Pb3SnSSe3 (Cm, no. 8) by GGA-PBEsol (remark: doubtful: it relaxed to a cell whose proportions differ from the given one's by over 8%) → E_form -0.52 eV atom⁻¹
Ta2Ru5Rh (Amm2, no. 38) by MACE-MPA-0 (machine-learned potential) → E_form -0.27 eV atom⁻¹
In2Al5P3Sb4 (R3m, no. 160) by SG4 → E_form -0.10 eV atom⁻¹
Zr2TaSe6 (R-3, no. 148) by HSE06+D3(BJ) (remark: doubtful: it includes the strain energy of another functional's geometry) → E_form -1.28 eV atom⁻¹